Within RPBE//r²SCAN+rVV10, the etch step (*O)SnF3 + HF(g) + H2O(g) → *OH + H2O(g) + SnF4(g) (HF breaking the last Sn-O back bond, with H2O as the proton's relay; once the site has reacted with 2 HF; Sn in place of the reacting Si atom; the site also has a dative bond to *OH) on hydroxylated α-cristobalite SiO2(101) (4.9 OH/nm², single silanols) (1.63 nm² surface cell) (remark: not checked against measurements; a lower adsorbed state, with the proton already passed, may exist; a proton is already shared or passed in the adsorbed state) is found to have a co-adsorption energy of both molecules before reaction (negative if bound) of -0.97 eV.
Within HSE06-D3(BJ)//r²SCAN+rVV10 with a ωB97M-V cluster correction, the etch step (*Ge)(*GeH)(*Si)SiF + HF(g) + H2O(g) → (*GeH)(*Si)SiF2 + *GeH + H2O(g) (HF breaking the Si-Ge back bond, with H2O as the proton's relay) on hydrogen-passivated Si0.5Ge0.5(100)-2×1 surface with a single H bonded to every dimer atom (Si site, nearest neighbors before the step: F 1.61 Å, Si 2.36 Å, Ge 2.39 Å, Ge 2.46 Å, bond broken: 2.39 Å, cell area: 1.22 nm²) (remark: not checked against measurements; one random arrangement of the alloy) is found to have a co-adsorption energy of both molecules before reaction (negative if bound) of -0.80 eV, a reaction energy (from the separated reactants to the separated products) of -0.67 eV, a reaction energy (from the separated reactants to the adsorbed products, before desorption) of -1.01 eV and a desorption energy of the gaseous product of 0.34 eV.
The etch step (*Si)SiHCl2 + HF(g) + H2O(g) → *SiH + H2O(g) + SiHCl2F(g) (HF breaking the last Si-Si back bond, with H2O as the proton's relay) on (111)-oriented silicon in which every top surface atom carries one H atom (1.15 nm² surface cell) was studied in RPBE//r²SCAN+rVV10 (remark: not checked against measurements), where its co-adsorption energy of both molecules before reaction (negative if bound) equals -0.28 eV, its reaction energy (from the separated reactants to the separated products) equals -1.41 eV, its reaction energy (from the separated reactants to the adsorbed products, before desorption) equals -1.25 eV and its desorption energy of both gaseous products equals -0.16 eV.
Within RPBE//r²SCAN+rVV10, the etch step *ZrF5 + *O + HF(g) + HF(g) → *ZrF5-F + *O-H + HF(g) (HF splitting its H-F bond over ZrF5 and O, with a second HF as the proton's relay) on fluorinated monoclinic ZrO2(-111), with 18.0 F per nm² (1.33 nm² surface cell) (remark: not checked against measurements; the surface is metastable, as it has a lower form) is found to have a co-adsorption energy of both molecules before reaction (negative if bound) of 0.02 eV.
Within r²SCAN+rVV10, the etch step *HfCl2 + *O + HF(g) + HF(g) → *HfCl2-F + *O-H + HF(g) (HF splitting its H-F bond over HfCl2 and O, with a second HF as the proton's relay) on chlorinated monoclinic HfO2(-111), with 2.3 terminal Cl and 6.9 bridging Cl per nm² (at a site where one Hf atom starts bonded to O at 1.98, O at 2.03, O at 2.06, O at 2.17, O at 2.31, Cl at 2.42, Cl at 2.73 Å, 1.31 nm² cell) (remark: not checked against measurements; includes the strain of a crowded layer) is found to have a co-adsorption energy of both molecules before reaction (negative if bound) of -0.78 eV, a reaction energy (from the separated reactants to the separated products) of 0.57 eV, a reaction energy (from the separated reactants to the separated products, at the best site found) of -1.27 eV and a reaction energy (from the separated reactants to the adsorbed products, before desorption) of -0.12 eV.
The etch step (*N)2(*NH)GeF + HF(g) + H2O(g) → (*N)2GeF2···*NH2 + H2O(g) (HF adding across the Ge-N back bond (to *NH), with H2O as the proton's relay; Ge in place of the reacting Si atom) on β-Si3N4(0001) with 6.0 NH2 and 6.0 NH per nm² (1.50 nm² cell) was studied in HSE06-D3(BJ)//r²SCAN+rVV10 (remark: not checked against measurements), where its co-adsorption energy of both molecules before reaction (negative if bound) equals -1.17 eV, its reaction energy (from the separated reactants to the separated products) equals 0.04 eV, its reaction energy (from the separated reactants to the adsorbed products, before desorption) equals -0.58 eV and its desorption energy of the gaseous product equals 0.62 eV.
The etch step (*NH)(*O)SiF2 + HF(g) + HF(g) → (*O)SiF3···*NH2 + HF(g) (HF adding across the Si-N back bond, with a second HF as the proton's relay; once the site has reacted with 1 HF) on amorphous Si2N2O with NH2, OH and NH surface densities of 1.7, 3.4 and 3.4 nm⁻², respectively (Si site with initial bond lengths Si–F 1.58 and 1.60 Å, Si–O 1.62 Å, Si–N 1.68 Å, 1.18 nm² cell) was studied in r²SCAN+rVV10 (remark: not checked against measurements; one patch of a glass that a learned potential made; one site of one small amorphous model; the surface is metastable, as it has a lower form), where its co-adsorption energy of both molecules before reaction (negative if bound) equals -1.33 eV and its reaction energy (from the separated reactants to the separated products, at the best site found) equals -0.55 eV.
The etch step (*Ge)2(*GeH)GeH + HF(g) + H2O(g) → (*Ge)2GeHF + *GeH2 + H2O(g) (HF breaking the Ge-Ge dimer bond, with H2O as the proton's relay) on Ge(100)-(2×1), with one H on each dimer atom (1.28 nm² cell) was studied in HSE06-D3(BJ)//r²SCAN+rVV10 (remark: not checked against measurements), where its co-adsorption energy of both molecules before reaction (negative if bound) equals -0.72 eV, its reaction energy (from the separated reactants to the separated products) equals -0.23 eV, its reaction energy (from the separated reactants to the adsorbed products, before desorption) equals -0.54 eV and its desorption energy of the gaseous product equals 0.31 eV.
The etch step *Zn + *OH + HF(g) + H2O(g) → *Zn-F + H2O(g) + H2O(g) (HF turning OH into H2O, with H2O as the proton's relay, with its F going to Zn) on OH-covered amorphous InGaZnO4 (6.9 nm⁻²) (1.16 nm² surface cell) was studied in r²SCAN+rVV10 (remark: not checked against measurements; one patch of a glass that a learned potential made; the surface is metastable, as it has a lower form), where its co-adsorption energy of both molecules before reaction (negative if bound) equals -1.83 eV, its reaction energy (from the separated reactants to the separated products) equals 0.83 eV, its reaction energy (from the separated reactants to the separated products, at the best site found) equals -0.33 eV and its reaction energy (from the separated reactants to the adsorbed products, before desorption) equals -1.59 eV.
The etch step *TiF2 + *O + HF(g) + H2O(g) → *TiF2-F + *O-H + H2O(g) (HF splitting its H-F bond over TiF2 and O, with H2O as the proton's relay) on fluorinated anatase TiO2(101), with 5.2 terminal F and 5.2 bridging F per nm² (1.16 nm² cell) was studied in r²SCAN+rVV10 (remark: not checked against measurements), where its co-adsorption energy of both molecules before reaction (negative if bound) equals -0.97 eV and its reaction energy (from the separated reactants to the separated products) equals 0.43 eV.